He_i at the C-terminated core of the 90° Shockley partial of a basal-plane dislocation in silicon carbide [No. 186] (4H polytype, Burgers vector 1/3⟨1-100⟩, line along ⟨11-20⟩, glide plane (0001), core structure: glide set, with the double-period reconstruction, one defect per 12.3 Å of line) was studied in DFT-r2SCAN (remark: this method missed its lab check in Si), where its binding energy to the dislocation (positive = attractive) at a Fermi level 0.48 eV above the VBM equals 0.63 eV and its binding energy to the dislocation (positive = attractive) at a Fermi level 2.4 eV above the VBM equals 0.63 eV. Within DFT-r2SCAN, interstitial H at the Al core of the 30° Shockley partial in AlSb [F-43m] (Burgers vector 1/6⟨112⟩, line along ⟨110⟩, glide plane (111), core structure: glide set, with its core atoms paired along the line, one defect per 17.5 Å of line) (remark: this method missed its lab check in Si; includes the potential of a charged line, which depends on the cell) is found to have a binding energy to the dislocation (positive = attractive) at a Fermi level 0.14 eV above the VBM of 1.81 eV and a binding energy to the dislocation (positive = attractive) at a Fermi level 1 eV above the VBM of 0.77 eV. Pd_Si at the perfect screw dislocation in silicon [No. 227] (Burgers vector 1/2⟨110⟩, line along ⟨110⟩, core structure: glide set, reconstructed with a double period, one defect per 15.4 Å of line) was studied in DFT-r2SCAN (remark: this method missed its lab check), where its Eb to the dislocation (q = 0, Eb > 0 attractive) equals 1.71 eV. O replacing As at the Ga-core Frank partial of vacancy type in gallium(III) arsenide [No. 216] (Burgers vector 1/3⟨111⟩, line along ⟨110⟩, fault plane (111), lowest core structure found, one defect per 16.0 Å of line) was studied in dielectric-dependent r²SCAN hybrid on r²SCAN geometries (remark: the same calculation in r2SCAN missed its lab check in Si; includes the potential of a charged line, which depends on the cell), where its Eb to the dislocation (q = +1, Eb > 0 attractive) equals 0.97 eV.